First-principles data

When a (10-10) film of intermetallic AuPd$_{2}$InSn$_{2}$ (with a thickness of about 12 Å, orientation given in the ordered crystal's own axes) is calculated with r2SCAN, the DOS within ~0.2 eV of E$_{F}$ is 0.357 states/eV per atom.
We ran r2SCAN on a (100) film of CuFeSb (copper iron antimonide) (approx. thickness 8 Å, Au instead of the outermost Cu) and found that its DOS within ~0.2 eV of E$_{F}$ is 0.471 states/eV per atom, its spin polarization P close to the Fermi level is -13.89 % and its largest atomic spin magnetic moment is 2.851 μB.
When a (10-10) film of intermetallic CaZnPb (thickness t ≈ 12 Å) is calculated with mBEEF, the DOS within ~0.2 eV of E$_{F}$ is 0.423 states/eV per atom.
When Au$_{2}$Ga$_{2}$Sb (gold gallium antimonide) (P6$_{3}$/mmc, #194) is calculated with MGGAC, the DOS within ~0.2 eV of E$_{F}$ is 0.328 states/eV per atom.
We ran HSE06 on a (11-20) slab of CuSe$_{2}$ (copper selenide) (P6$_{3}$/mmc, #194) (thickness t = 9.5 Å) and found that its DOS within ~0.2 eV of E$_{F}$ is 0.420 states/eV per atom.
When a (11-20) slab of intermetallic Ag$_{3}$Cu$_{4}$ (R-3m, #166) (thickness t = 6.8 Å) is calculated with PBEsol (remark: doubtful: the k-mesh, or the interpolation on it, may be too coarse), the DOS within ~0.2 eV of E$_{F}$ is 0.335 states/eV per atom.
When a (10-10) slab of Sc$_{3}$Pt$_{3}$CuGe$_{2}$ (scandium platinum copper germanide) (P-62m, #189) (thickness t = 17.0 Å) is calculated with PBEsol, the DOS within ~0.2 eV of E$_{F}$ is 0.580 states/eV per atom.
We ran HISS on a (10-10) slab of Ca$_{3}$PdGa$_{3}$Ge$_{2}$ (calcium palladium gallium germanide) (P-62m, #189) (thickness t = 6.0 Å) and found that its DOS within ~0.2 eV of E$_{F}$ is 0.561 states/eV per atom.
When the (001) surface of ScCo4Sn2Ge4 (I-42m) (12.4 Å film) is calculated with HSEsol, the DOS within ~0.2 eV of E$_{F}$ is 0.345 states/eV per atom.
When a sheet of F2 O1 Re1 (C2/m, #12) (1-layer-thick film) is calculated with rVV10, the DOS within ~0.2 eV of E$_{F}$ is 0.233 states/eV per atom.
We ran r2SCAN on a (11-20) slab of intermetallic AuAgCuIn (P3m1, #156) (thickness t = 7.5 Å) and found that its DOS within ~0.2 eV of E$_{F}$ is 0.321 states/eV per atom.
When the (010) surface of Pd3Te2 (Ibam) (5.5 Å film) is calculated with r2SCAN, the DOS within ~0.2 eV of E$_{F}$ is 0.715 states/eV per atom.